compound	space group	case	functional	remark	result
H2CrO2	Cmc21	sheet, 1 layer	rVV10	not the ground state	computed energy band gap 0.21 eV
BAs	P63/mmc	sheet, 2 layers	rev-vdW-DF2	-	cleavage energy Ecl 0.35 J/m²
monoclinic ordered GaAl0.5In0.5O3	Cm	-	GGA-PBEsol	-	electron effective mass 0.26 m₀
orthorhombic AlCuNi2	Pmm2	(110)-oriented surface, slab thickness = 4.2 Å	GGA-PBE	-	work function 4.78 eV
CrCS	Pmn21	-	GGA-PBEsol	doubtful: the cell's symmetry or starting geometry may have kept it from a lower structure	density of states N(E) averaged over approximately EF ± 0.2 eV 0.643 states/eV per atom
tetragonal CoMnLi2As2	P-4m2	(001)-oriented surface, slab thickness = 18.7 Å	r²SCAN	-	density of states N(E) averaged over approximately EF ± 0.2 eV 0.477 states/eV per atom; spin polarisation of the electronic states near the Fermi level 18.48 %; maximum local spin moment 3.459 μ_B
Al6As4SbP	Cm	-	HSE06@PBE	-	computed energy band gap 1.91 eV
rhombohedral Sn2Au7Cs4	R-3m	-	PBEsol+D3(BJ)	-	density of states N(E) averaged over approximately EF ± 0.4 eV 0.269 states/eV per atom
orthorhombic Al3CuNiCo	Amm2	-	GGA-PBEsol	-	formation energy from the elements -0.51 eV per atom
monoclinic Mo2ZrS6	Cm	-	PBE+D3(BJ)	-	density of states N(E) averaged over approximately EF ± 0.4 eV 0.502 states/eV per atom
rhombohedral NiPtS2	R3m	freestanding sheet, 2-layer	rev-vdW-DF2	-	average nearest-neighbor distance ⟨dNN⟩ 2.247 Å; vertical height h between the lowest and highest atoms 9.708 Å; avg. interlayer spacing 6.131 Å
L10 CoNi	P4/mmm	(110) surface, 10.3 Å film	GGA-PBEsol	-	average nearest-neighbor distance ⟨dNN⟩ 2.386 Å; film thickness t from the outermost nuclear positions 8.504 Å; shortest interatomic contact 2.363 Å
TlIn	R-3m	(11-20) surface, 10.4 Å film	GGA-PBEsol	-	density of states N(E) averaged over approximately EF ± 0.2 eV 0.640 states/eV per atom
monoclinic PtHfS2Te2	Pm	-	PBE+D3(BJ)	-	cell volume per atom 23.1 A^3/atom
monoclinic ordered Sn0.2Ge0.8Se0.4Te0.6	Cm	(010)-oriented surface, slab thickness = 8.2 Å	PET-OMat-S (machine-learned potential)	-	E_surf 0.21 J/m²
tetragonal ordered Ba0.5Sr0.5ZrO3	I-42m	-	SevenNet-0 (machine-learned potential)	-	cell volume per atom 14.9 A^3/atom